Calculated properties

Crystal, Case, Functional, Remark, Result
bare Ir(111) slab, "Si atom (in C8H20N2Si; bonded to 2 N, and to 2 Ir of the surface) of reacted SiH2(NHtBu)2 (split into C8H20N2Si (on Ir) and 2 × H (on Ir)), coverage 0.63 per nm²", r²SCAN+rVV10, other products may be lower, "shortest Si-N bond distance 1.71 Å; distance from Si to its farthest bonded N neighbor 1.82 Å; silicon–iridium bond distance to the surface 2.32 Å; height along the surface normal, measured from the adsorbate-free slab's topmost heavy atom 1.9 Å"
bare (0001)-oriented β-Si3N4 surface, "surface Si atom (bonded to 3 N, and to N of the adsorbate; 0.2 Å below the adsorbate-free surface's top heavy atom; one of 2 alike) beside reacted Ta(NMe2)5 (split into C8H23N4Ta (on N and Si), H (on N) and C2H6N (on Si)), coverage 0.67 per nm²", r²SCAN+rVV10, "the surface is metastable, as it has a lower form; other products may be lower", shortest Si-N bond distance 1.68 Å; distance from Si to its farthest bonded N neighbor 1.79 Å; surface–adsorbate Si–N bond length 1.84 Å